Computed values

β-Si₃N₄ (0001) with surface densities of 6.0 nm⁻² for NH₂ and 6.0 nm⁻² for NH, surface N atom (bonded to 2 H and Si, and to Hf of the adsorbate; 0.1 Å above the adsorbate-free surface's top heavy atom) beside the adsorbed product of the step Hf-N-H* + AlMe3 → Hf-N-AlMe2* + CH4 (earlier: HfCl4 binds at N-H and loses Cl as HCl, then NH3 replaces the grafted group's Cl with NH2, releasing HCl (three times)), at a coverage of 0.67/nm²
functional: HSE06 ΔSCF on r2SCAN+rVV10 geometries
remark: its lab check passed, but had no case like this; the product may have lower forms
N 1s binding energy (referenced to the vacuum level of the adsorbate-free surface, calibrated to one measured line): 402.57 eV
nitrogen 1s core-electron binding energy shift (ΔCEBE) from the same level in the substrate: 2.13 eV